DFT results

r2SCAN predicts that an O atom (bonded to 2 Ga and 1 Zn; 3.87 Å from the defect) at an O vacancy (charge +2; the missing O was bonded to 1 In, 1 Ga and 2 Zn; nearest metals Ga at 2.2 Å, In at 2.4 Å, Zn at 2.7 Å, Zn at 2.9 Å and Ga at 3.3 Å) in amorphous InGaZnO4 quenched at 270 K/ps (remark: not checked against measurements; a learned potential made the glass; without the cell's charged background, about 0.2 eV higher per unit of positive charge; with the core hole its sign may differ) has an initial-state contribution to the O 1s binding energy shift from the average over O atoms in the defect-free film of 0.39 eV and a change in the atom's initial-state O 1s binding energy on introducing the defect of 0.73 eV.